Calculated properties

crystal, case, functional, remark, stable charge across the gap of amorphous InGaZnO4 [e]
interstitial F near the interface of amorphous SiO2 on amorphous InGaZnO4, "1.7 Å into the amorphous InGaZnO4 from interface 2, bonded to 1 Ga + 1 Zn at charge +1, bonded to 1 In + 1 Zn at charge -1", TASK, one site in one model; shallow levels aren't counted; its depth differs with its charge, -1